First-principles data

Q: What does PBE+U give for FeSbO3 in #99?
A: The volume is 13 Å3/atom.